The neutral V$_{Mn}$ defect in orthorhombic MnCrAlO$_4$ in Imma (relative to the pure elements, supercell of 28 atoms) was studied in r²SCAN+rVV10, where its E$_f$ equals 5.19 eV. A neutral Mn vacancy in Ta2Mn3Ge in R-3m (24-atom cell, from the pure elements) was studied in PBEsol, where its E$_f$ equals 2.54 eV. The neutral V$_{N}$ defect (site 2 of 2) in tetragonal Ti$_8$CN$_3$ in P$\bar{4}$m2 (relative to the pure elements, supercell of 24 atoms) was studied in PET-MAD-S 1.6 (machine-learned potential), where its E$_f$ equals 4.98 eV. A neutral Cu interstitial in Mo2SSeTe2 in Pm (36-atom cell, from the pure elements) was studied in rVV10, where its E$_f$ equals 1.30 eV. Within r2SCAN, the neutral V$_{P}$ defect (site 1 of 5) in monoclinic Ga$_5$Al$_2$P$_5$As$_2$ in Cm (relative to the pure elements, supercell of 28 atoms) is found to have an E$_f$ of 3.83 eV. A neutral Hf vacancy in HfOsAs in P31m (27-atom cell, from the pure elements) was studied in AM05 (remark: doubtful: it includes the strain energy of another functional's geometry), where its E$_f$ equals 1.88 eV. Within HSE06, a neutral O vacancy (site 2 of 3) in NaSr2RuO6 in P21/c (40-atom cell, from the pure elements) (remark: doubtful: it includes the strain energy of another functional's geometry) is found to have an E$_f$ of -1.17 eV. The neutral V$_{Sr}$ defect in cubic LiSr$_4$B$_3$N$_6$ in Im$\bar{3}$m (relative to the pure elements, supercell of 28 atoms) was studied in TM (remark: doubtful: it includes the strain energy of another functional's geometry), where its E$_f$ equals 6.54 eV. The neutral Al$_{As}$ defect in tetragonal Ga$_4$AlP$_4$As in I$\bar{4}$m2 (relative to the pure elements, supercell of 50 atoms) was studied in MACE-MPA-0 (machine-learned potential), where its E$_f$ equals 1.67 eV. Within PET-OMat-S (machine-learned potential), the neutral V$_{Fe}$ defect (10-fold site) in hexagonal Fe$_3$GeTe$_2$ in P6$_3$/mmc (relative to the pure elements, supercell of 36 atoms) (remark: doubtful: it includes the strain energy of another functional's geometry) is found to have an E$_f$ of 0.47 eV. Within PET-OMat-S (machine-learned potential), a neutral Au-on-In antisite (9-fold site) in Ni3AuIn2 in P-6m2 (36-atom cell, from the pure elements) is found to have an E$_f$ of 0.80 eV. A neutral Hf-on-Sc antisite in ScHf4In5 in P4/mmm (40-atom cell, from the pure elements) was studied in MS-B86bl (remark: doubtful: it includes the strain energy of another functional's geometry), where its E$_f$ equals 0.62 eV. The neutral V$_{Cs}$ defect in monoclinic CsPdTe in C2/m (relative to the pure elements, supercell of 36 atoms) was studied in AM05 (remark: doubtful: it includes the strain energy of another functional's geometry), where its E$_f$ equals 1.91 eV. Within optB88-vdW, a neutral Ag-on-Pd antisite (6-fold site) in PdAgO2 in C2/m (24-atom cell, from the pure elements) (remark: doubtful: it includes the strain energy of another functional's geometry) is found to have an E$_f$ of 2.18 eV. Within r²SCAN+D3(BJ), the neutral V$_{Se}$ defect in hexagonal Lu$_2$O$_2$Se in P6$_3$/mmc (relative to the pure elements, supercell of 30 atoms) is found to have an E$_f$ of 4.93 eV. Within HSE06, the neutral Lu$_{Y}$ defect (site 1 of 2) in monoclinic LaY$_2$Lu$_3$O$_9$ in Cm (relative to the pure elements, supercell of 30 atoms) (remark: doubtful: it includes the strain energy of another functional's geometry) is found to have an E$_f$ of 0.20 eV.